{"compound": "Nb2C", "space_group": "Pnma", "system": "face: (2 1 1), rich: C", "method": "r²SCAN", "surface energy of the lowest termination of (211) at the C-rich limit [J/m²]": 2.79, "work function of the lowest termination of (211) at the C-rich limit [eV]": 4.24}